Calculated properties

1. amorphous SiO₂ surface of 4.1 OH/nm² carrying the O-WCl₄* product of the WCl₅ step O-H* + WCl₅ → O-WCl₄* + HCl, H2 adsorbed, 1.45 nm² cell: transition-state theory on HSE06-D3(BJ)//r2SCAN+rVV10 (remark: not checked against measurements; one patch of a glass that a learned potential made; the precursor's own reaction is doubtful; the slab has a lower form) decadic logarithm of the molecular desorption rate constant in s⁻¹ at 150 °C 12.5, decadic logarithm of the molecular desorption rate constant in s⁻¹ at 250 °C 12.5, decadic logarithm of the molecular desorption rate constant in s⁻¹ at 350 °C 12.5, decadic logarithm of the molecular desorption rate constant in s⁻¹ at 450 °C 12.5
2. bare Cu(111) slab, tricarbonyl(1,3-cyclohexadiene)ruthenium adsorbed on a full inhibitor layer of acetic acid (bound by AcOH → C2H3O2* + ½ H2; 6.7 per nm²), less one molecule per cell,, 1.48 nm² cell: transition-state theory on rev-vdW-DF2//r2SCAN+rVV10 (remark: not checked against measurements; with estimated vibrations) decadic logarithm of the molecular desorption rate constant in s⁻¹ at 150 °C 12.9